Calculated properties

Compound	Symmetry	System	Functional	Remark	Result
CoLa2BaS5	#140	(101)-oriented surface, top layer half a plane of S, then La, from the bulk band edges	DFT-r2SCAN	-	ionization potential 5.40 eV
PdBa2S3	#71	(001)-oriented surface, top layer S, then Ba	r2SCAN+rVV10	-	outward relaxation of surface S atoms relative to the slab center 0.09 Å
beta-Ga2O3	-	Zr incorporated on the Ga sublattice (Zr_{Ga})	DFT-HSE06	-	total spin moment for q = +1 0 μ_B
SnCu2BaSeS3	#1	(1-10)-oriented surface, top layer Cu, then SeS, from the bulk band edges	r2SCAN+rVV10	-	ionization potential 5.22 eV
LiGe2N3	Cmc21	(100) surface, ending in N over Ge, from the bulk band edges	DFT-r2SCAN	-	ionization potential 7.08 eV
YCr2Al20	Fd-3m	(111) surface, ending in 3 Al over 3 Al and 6 Al	DFT-r2SCAN	-	work function 4.41 eV
Bi2Se3O10	#15	-	DFT-r2SCAN	-	ΔH_f -1.01 eV atom⁻¹
BaZn3Sn4O12	Im-3	K on Ba's site	r2SCAN with HSE06 band edges	-	(−/0) defect level above the top of the valence band 0.78 eV; (−/0) defect level below the bottom of the conduction band 2.17 eV
PdZnLa2O6	#14	O vacancy (V_{O}), Wyckoff position 4e at (0.34, 0.21, 0.05)	DFT-HSE06	further charges may be stable	(+/2+) defect level above the top of the valence band 0.73 eV; (+/2+) defect level below the bottom of the conduction band 2.21 eV; (0/+) defect level above the top of the valence band 1.44 eV; (0/+) defect level below the bottom of the conduction band 1.50 eV
Mo3W2V2	#12	(100)-oriented surface, top layer V, then Mo	DFT-r2SCAN	-	E_surf 3.44 J/m2
spinel MgEr2Se4	-	Al incorporated on the Mg sublattice (Al_{Mg}), at the defect's most favorable μ limit	r2SCAN+rVV10 with HSE06 band edges	-	formation energy at the VBM for charge state +1 -1.37 eV; formation energy at the VBM for charge state 0 0.78 eV
AuTe2Cl	#63	(021)-oriented surface, top layer Cl, then Te	r2SCAN+rVV10	-	E_surf 0.55 J/m2